Calculated properties

HfIr3B4 in P-3, neutral Ir vacancy, 48-atom cell, from the pure elements / rev-vdW-DF2 (remark: doubtful: it includes the strain energy of another functional's geometry) / energy of formation: 2.48 eV
PdMg2 (101) in I4/mcm, 4.2 Å film / MS-PBEl (remark: doubtful) / average DOS within approximately ±0.2 eV of the Fermi level: 0.447 states/eV per atom
Cd3Zn4O7 in Cm, Cu substituting for Zn (site 3 of 4), 1 in 12 / LDA (remark: doubtful: it includes the strain energy of another functional's geometry) / ΔE_sub: 2.68 eV
In2BP3 (100) in I-4m2, 3.7 Å film / HSE06 / computed minimum direct energy gap: 1.316 eV
In5PdZr in P4/mmm, substitutional copper impurity at the palladium site (Cu_Pd), 1 in 4 / BEEF-vdW / average DOS within approximately ±0.4 eV of the Fermi level: 0.532 states/eV per atom
scandium(III) sulfide in Fddd, substitutional selenium impurity at the sulfur site (Se_S) (site 2 of 2), 1 in 24 / r2SCAN+D3(BJ) / ΔE_sub: 0.56 eV
rhombohedral BiI3 in R-3 / r2SCAN+D3(BJ) / crystallographic density D_x: 5.618 g/cm^3 / nearest-neighbor distance averaged over all atoms: 3.083 Å / cell length a: 7.583 Å / length of lattice vector c: 21.00 Å / mean I–neighbor distance (2 nearest neighbors): 3.092 Å [expt.: density = 5.78 g/cm³ (hexagonal, 298 K), a = 7.525, c = 20.703 Å (trigonal layered)]
SrGa2Si2 in P-3m1, (11-20) surface, 6.3 Å film / MS-PBEl / average DOS within approximately ±0.2 eV of the Fermi level: 0.232 states/eV per atom
TaLaBa2O6 in R-3 / PBE0 / computed width of the largest electronic gap close to E_F: 5.936 eV / computed E_gap (HOMO-LUMO): 5.936 eV
MgZr6Bi2 in P31m, neutral Mg interstitial, 27-atom cell / r2SCAN / largest displacement of a host atom: 1.342 Å
Ir2LaGeP (100) in P4/nmm, 8.3 Å film / r2SCAN / average DOS within approximately ±0.2 eV of the Fermi level: 0.550 states/eV per atom
diamond cubic tin, substitutional iron (Fe_Sn), 6.25% Fe / PBEsol / average DOS within approximately ±0.4 eV of the Fermi level: 0.496 states/eV per atom / total spin magnetic moment of the cell: 3.219 μB / largest atomic spin magnetic moment: 2.755 μB